Computed values

Task: estimate the PBEsol ΔSCF on r2SCAN+rVV10 geometries result for a surface Zr atom (bonded to 6 O, and to N of the adsorbate; 1.5 Å below the adsorbate-free surface's top heavy atom) beside intact adsorbed SiH2(NEt2)2 on surface-hydroxylated m-ZrO2(-111) (4.5 OH_br/nm²) (coverage 0.75 × 10¹⁴ cm⁻²) (remark: its lab check passed, but had no case like this; a bond of the surface opens; less sure for a transition metal in a compound).
Answer: core-level Zr 3d5/2 binding-energy shift (relative to the substrate's own line) -0.18 eV